Computed values

Task: estimate the DFT (r2SCAN) result for an ordered alloy with B substituting for 1 of 6 Al atoms in aluminum nitride (AlN) [P63mc, No. 186] (wurtzite phase, neutral Al5BN6 cell with P31m symmetry, under uniaxial tensile stress in the [0001] direction) (remark: past the peak, where the crystal may have given way).
Answer: length of the most stretched B–N bond at 9.1% tensile strain 2.016 Å